DFT results

## Mg$_{6}$Ga$_{5}$N (magnesium gallium nitride) in R-3c, #167, neutral Ga vacancy (10-fold site), 24-atom simulation cell, with respect to the elemental phases
GAM results
remark: doubtful: it includes the strain energy of another functional's geometry
defect formation energy: 1.0 eV

## Ir$_{3}$La$_{8}$Te$_{4}$Se in R-3m, #166, neutral La on the Ir site, 32-atom simulation cell, with respect to the elemental phases
r2SCAN+rVV10+SOC results
remark: doubtful: it includes the strain energy of another functional's geometry
defect formation energy: 3.6 eV

## Sc$_{2}$IrO$_{6}$ (scandium iridium oxide) in P4$_{2}$/mnm, #136, neutral Sc on the Ir site, 36-atom simulation cell, with respect to the elemental phases
r2SCAN+rVV10 results
defect formation energy: -4.8 eV

## Ca$_{2}$Rh$_{3}$As (calcium rhodium arsenide) in R-3m, #166, neutral As vacancy, 24-atom simulation cell, with respect to the elemental phases
r2SCAN+D3(BJ)-ATM results
defect formation energy: 4.2 eV

## MoCrC$_{2}$ (molybdenum chromium carbide) in P-3m1, #164, neutral C on the Cr site (site 2 of 2), 32-atom simulation cell, with respect to the elemental phases
DFT (PBEsol) results
defect formation energy: 6.5 eV

## Zr$_{2}$PtNi$_{3}$Si$_{4}$ (zirconium platinum nickel silicide) in P-4m2, #115, neutral Si on the Pt site, 40-atom simulation cell, with respect to the elemental phases
DFT (PBEsol) results
defect formation energy: 1.6 eV

## La$_{10}$Sn$_{3}$Sb$_{3}$ (lanthanum tin antimonide) in P-62m, #189, neutral Sn vacancy, 32-atom simulation cell, with respect to the elemental phases
MACE-MPA-0 (machine-learned potential) results
defect formation energy: 2.8 eV

## intermetallic YAu$_{3}$Ga$_{2}$ in P-1, #2, neutral Ga interstitial, 24-atom simulation cell, with respect to the elemental phases
hybrid DFT (HSE06) results
remark: doubtful: it includes the strain energy of another functional's geometry
defect formation energy: 1.0 eV

## ordered Sn$_{0.6}$Ge$_{0.4}$ in I-4m2, #119, neutral Sn vacancy (site 1 of 3), supercell size: 30 atoms, chemical potential limit: Sn-rich
DFT (LDA) results
remark: doubtful: it includes the strain energy of another functional's geometry
defect formation energy: 2.6 eV

## SnBr$_{2}$ (tin bromide) in Pnma, #62, neutral Br vacancy (2-fold site), supercell size: 24 atoms, chemical potential limit: Sn-rich
hybrid DFT (HSE06) results
remark: doubtful: it includes the strain energy of another functional's geometry
defect formation energy: 1.3 eV

## intermetallic TaPt$_{6}$Al in P4/mmm, #123, neutral Al vacancy, 32-atom simulation cell, with respect to the elemental phases
rVV10 results
defect formation energy: 2.4 eV

## intermetallic RhPt$_{4}$Al$_{5}$ in P4/m, #83, neutral Al vacancy (8-fold site), 30-atom simulation cell, with respect to the elemental phases
DFT (PBEsol) results
defect formation energy: 1.5 eV